Calculated properties

monoclinic SnGeSi4O12 (C2) was studied in rigid-ion Morse (force field), where its ΘD (elastic) equals 353.1 K.
Within PET-OMAD-S (machine-learned potential), the (11-20) surface of MgBC (P-6m2) (7.1 Å film) is found to have a surface energy σ of 1.7 J/m2.
Within PBEsol, a (110) slab of half-Heusler MnNiSb (F-43m) (6.3 Å thick) (remark: doubtful: the average over energy may be far from the value at the Fermi level itself, and can even change the other way) is found to have a spin polarization near the Fermi level of 43.72 %.
A (110) slab of tetragonal ordered Mg0.5Zn0.5O (P4/mmm) (10.6 Å thick) was studied in LDA (remark: doubtful: it includes the strain energy of another functional's geometry), where its surface energy σ equals 1.1 J/m2.